Calculated properties

Formula & Space group & System & Method & Remark & Result \\
\hline
Ca4S3 & R-3m & (10-11) surface, 6.8 Å film & LDA & doubtful: it includes the strain energy of another functional's geometry & surface formation energy 1.11 J/m2 \\
SrLaRu2Ge2 & P4mm & neutral Sr vacancy, 24-atom cell, from the pure elements & HSE06 & doubtful: it includes the strain energy of another functional's geometry & energy of formation 1.99 eV \\
La₂Cu₂O₅ & #55 & Mo_{La}, 1 in 8 & HSE06 & doubtful: it includes the strain energy of another functional's geometry & substitution energy E_sub 2.91 eV \\
V₄InC₂As(11-20) surface & #187 & 7.6 Å film & r²SCAN & - & surface formation energy 2.33 J/m2 \\